Computed values

| compound | space group | method | B0 [GPa] |
|---|---|---|---|
| Al4Ni3CoMn8 | P-43m, cubic | PET-OMat-S (machine-learned potential) | 121 |
| Cu2PdNi5Pt4 | I4mm, tetragonal | PBEsol | 227 |
| Pb3ZnSe4 | Pm-3m, cubic | LDA | 62 |
| Nb3Ge2 | P4/mbm, tetragonal | PBEsol | 192 |
| SrCa4MgO6 | C2/m | SevenNet-l3i5+D3(BJ) (machine-learned potential) | 105 |
| RhRb3H6 | Fm-3m, cubic | PET-OMat-S+D3(BJ) (machine-learned potential) | 26 |
| Bi3Au3Ba | P63/m, hexagonal | PET-MAD-S 1.6 (machine-learned potential) | 43 |
| YB2C | Pbam, orthorhombic | PBEsol | 188 |
| Al4Au2PtPdCa2 | Amm2, orthorhombic | PBEsol | 93 |
| Au7Pd4 | P-1, triclinic | EAM (force field) | 174 |
| Li3AgCu2P2S8 | C2 | PET-OMat-S+D3(BJ) (machine-learned potential) | 56 |
| Ga4RhLaSi2 | P4/mmm, tetragonal | r²SCAN | 100 |
| La8Sb3As2S3 | C2/m | r²SCAN | 66 |
| Zn2Au2LaLi | C2/m, monoclinic | PBEsol | 81 |
| Mn2SSe2 | R-3m, rhombohedral | LDA | 56 |
| ZnPtSr2 | P21/m, monoclinic | SevenNet-0 (machine-learned potential) | 34 |
| Ni3Pd | R-3m, rhombohedral | MEAM (force field) | 187 |
| RuW2Se4 | P-1, triclinic | PET-OMAD-S (machine-learned potential) | 47 |
| GaCo2Y2 | P4/mbm, tetragonal | PET-OMat-S (machine-learned potential) | 87 |
| V2OH4 | C2/m | r²SCAN | 153 |
| Pt2V5Ti | P-4m2, tetragonal | MACE-MPA-0 (machine-learned potential) | 181 |
| Ni5Ru4V4 | I4/m, tetragonal | PBEsol | 251 |
| Hg8N4ICl3 | P-3m1 | PET-OMat-S (machine-learned potential) | 46 |
| Fr3KCl4 | Cmmm | PET-MAD-S 1.6+D3(BJ) (machine-learned potential) | 14 |